formula, space group, system, functional, remark, result
one adsorbed Mo atom on an Os(0001) substrate, -, -, r²SCAN+rVV10, this method missed its lab check on metal adatoms, adsorption energy from the free atom (negative if bound) -5.244 eV
SiHF* → SiH* + F* on Ru(0001), -, -, r²SCAN+rVV10//rev-vdW-DF2, "the same calculation in rev-vdW-DF2 missed its lab check; a bond is so stretched that an adsorbate may be little more than its pieces; the barrier may be far too high, as the path may not begin at the reactant's lowest pose", activation barrier from the adsorbed reactant 1.59 eV
OsAl, Pm-3m, r2SCAN structure, LAK + Boltzmann transport with a constant mean free path, the same calculation in r2SCAN missed its lab check, apparent carrier density from the size of the mean Hall coefficient at 295 K 4.66 ×10²² cm⁻³; Hall mobility at 295 K per nm of mean free path 2.37 cm²/(V s)
gas-phase reaction C6H5NH2 + Si(CH3)(OSiH3)3 → CH4 + Si(OSiH3)3(NHC6H5), -, second reactant: a molecular model of a methyl; surface modeled: a low-k organosilicate, ωB97X-D3(BJ), -, H-N distance (reacting bond in the first reactant) 1.01 Å; H-N Mayer bond order (reacting bond in the first reactant) 0.98; Si-C distance (reacting bond in the second reactant) 1.84 Å; Si-C Mayer bond order (reacting bond in the second reactant) 1.22; Hirshfeld charge on the Si at the reaction site in the second reactant 0.57 e